DFT results

* NbSi₂CGe₂ [#156]: GGA-PBEsol (remark: doubtful) DOS within ~0.2 eV of EF 0.386 states/eV per atom